r²SCAN+rVV10 gives the etch step (*O)2Si(CH3)2 + HF(g) + H2O(g) → (*O)SiF(CH3)2 + *OH + H2O(g) (HF breaking the Si-O back bond, with H2O as the proton's relay) on amorphous SiO2 with 4.1 Si-CH3 per nm² (at the Si that starts bonded to O at 1.64, O at 1.65, C at 1.84 and C at 1.85 Å, whose 1.65 Å bond breaks, 1.45 nm² cell) (remark: one patch of a glass that a learned potential made; one site of one small amorphous model; charges from the smooth valence density) a QTAIM charge of the reacting Si atom in the transition state of 3.01 e and a QTAIM charge of the reacting F atom in the transition state of -0.85 e. r²SCAN+rVV10 gives the reaction WF6 → WF5* + F* at a full inhibitor layer of acetylacetone (enol) (bound by Hacac + NH2* → C5H7O2* + NH3; 3.4 per nm²), less one molecule per cell, on amorphous Si3N4 with 4.3 NH2 and 4.3 NH per nm² (1.16 nm² cell) (remark: an unconfirmed saddle; one patch of a glass that a learned potential made; the slab has a lower form) a q_Bader of the reacting Si atom at the transition state of 3.13 e, a q_Bader of the reacting N atom at the transition state of -1.29 e, a q_Bader of the reacting W atom at the transition state of 3.34 e and a q_Bader of the reacting F atom at the transition state of -0.82 e.